Computed values

AlN, tungsten incorporated on the aluminum sublattice (WAl), charge -1, spin 2, about Cs symmetry, nucleus: Al with 4 N at 1.85 to 1.91 Å, 2.92 Å from the atom with the most spin, mean of 2 alike; PBEsol on HSE06 geometries (remark: sensitive to the k-mesh; the isotropic part lacks core polarization); ²⁷Al isotropic hyperfine coupling constant 8.30 MHz; ²⁷Al dipolar hyperfine coupling b (A$_∥$ = a$_{iso}$ + 2b) 1.12 MHz